Calculations on Cd3HgSeS3 (Imm2) with HSE06 hybrid DFT yield a heat of formation of -0.6 eV per atom.
With SCAN+rVV10, we obtain for HfTaGe (I4/mmm) (remark: doubtful: it includes the strain energy of another functional's geometry) a heat of formation of -0.6 eV per atom.
Calculations on Pt4Au3Sn (I4/mmm) with DFT (PBEsol) yield a heat of formation of -0.1 eV per atom.
With r2SCAN meta-GGA, we obtain for TaNbPtCo3 (R3m) (remark: doubtful: the cells may be in different spin or electronic states, so their differences needn't come from the stated change) a heat of formation of -0.1 eV per atom.
With DFT-LDA, we obtain for orthorhombic C16H8S3 (#19) a heat of formation of 0.0 eV per atom.
Calculations on MgSc3Cu2 (P4/mmm) with r2SCAN meta-GGA yield a heat of formation of -0.2 eV per atom.
Calculations on Pt4CuZn3 (I4/mmm) with r2SCAN meta-GGA yield a heat of formation of -0.5 eV per atom.
With optPBE-vdW, we obtain for Sr8AgN4 (R-3m) (remark: doubtful: it includes the strain energy of another functional's geometry) a heat of formation of -0.6 eV per atom.
Calculations on rhombohedral VLi3SSe3 (#160) with SevenNet-0 (machine-learned potential) yield a heat of formation of -1.0 eV per atom.
Calculations on orthorhombic Hf-Ti-Pt compound Hf4TiPt3 (#65) with DFT-LDA (remark: doubtful: it includes the strain energy of another functional's geometry) yield a heat of formation of -0.7 eV per atom.
Calculations on tetragonal Hf4NbN4 (hafnium niobium nitride) (#87) with HSE06 hybrid DFT yield a heat of formation of -1.6 eV per atom.
Calculations on tetragonal Ti-Ni-Pt compound TiNi2Pt (#123) with r2SCAN meta-GGA (remark: doubtful: it includes the strain energy of another functional's geometry) yield a heat of formation of -0.6 eV per atom.